Calculated properties

Crystal; Symmetry; System; Functional; Theoretical band gap [eV]; expt.
CrLaGe2; Cmcm; -; DFT (PBEsol); 0.00; -
RhSb3; Im-3; -; HSEsol; 0.19; -
LiSbSe2; P3m1; -; TPSS; 0.46; -
wurtzite AlSb; P63mc; -; optB88-vdW; 1.06; AlSb (sphalerite, F-43m): band gap = 1.6 eV (298 K)
Hf3PbBa2O9; P4/mmm; -1.5% biaxial strain in the (110) plane; DFT (PBEsol); 3.35; -
Al3Ag2; P-3m1; -3% uniaxial strain along [0001]; DFT-LDA; 0.00; -
GaAsP2Te6; R3; -; vdW-DF-cx; 0.00; -
HfTiTe4; Cmmm; -; DFT-LDA; 0.00; -
TiHfO4; Pmn21; -; HSE06 hybrid DFT; 5.02; TiHfO4 (orthorhombic, Pbcn): optical gap = 3.42 eV (nanostructure, nanocrystalline sputtered film, allowed indirect transition, optical transmission)
CuK5Se3; P-62m; on the lattice of K5NaSe3; HSE06 hybrid DFT; 1.57; -
Sn5Ge3Si4; P3m1; -3% uniaxial strain along [1-100]; HSEsol; 0.00; -
In4PSb3; P3m1; +1.6% biaxial strain in the (0001) plane; DFT (PBEsol); 0.00; -